LiMnZrS4 (Imma) | PET-OMat-S (machine-learned potential) (remark: doubtful: it relaxed to a cell whose proportions differ from the given one's by over 8%) | formation energy from the elements: -1.17 eV per atom
NiZnAs (P4/nmm) | RPA@r2SCAN | formation energy from the elements: -0.27 eV per atom
RuSn2 (Fm-3m) | PET-MAD-S 1.6 (machine-learned potential) | formation energy from the elements: -0.02 eV per atom
SeSnTeZn (Amm2) | hybrid DFT (HSE06) (remark: doubtful: it includes the strain energy of another functional's geometry) | formation energy from the elements: -0.15 eV per atom
Al₂Au₃Ca₂Pd (P3m1) | DFT-PBEsol | formation energy from the elements: -0.70 eV per atom
ordered Mg₀.₂₅Zn₀.₇₅S₀.₆₂₅Se₀.₃₇₅ (P3m1) | rMS-RPBEl (remark: doubtful: it includes the strain energy of another functional's geometry) | formation energy from the elements: -0.81 eV per atom
CoGe₄Ir₂ (C2/m) | AM05 (remark: doubtful: it includes the strain energy of another functional's geometry) | formation energy from the elements: -0.28 eV per atom
Re₂V (Fd3̄m) | BLYP (remark: doubtful) | formation energy from the elements: 0.12 eV per atom
Al₂Ca₃Ga₄ (C2/m) | PET-MAD-S 1.6 (machine-learned potential) | formation energy from the elements: -0.51 eV per atom
Au₇PtTi (Imm2) | DFT (LDA) (remark: doubtful: it includes the strain energy of another functional's geometry) | formation energy from the elements: -0.12 eV per atom
Cu9Zn2Ge (P4/mmm) | hybrid DFT (HSE06) | formation energy from the elements: -0.06 eV per atom
ScPt2Cd (P4/mmm) | RPA@r2SCAN (remark: doubtful: it includes the strain energy of another functional's geometry) | formation energy from the elements: -0.93 eV per atom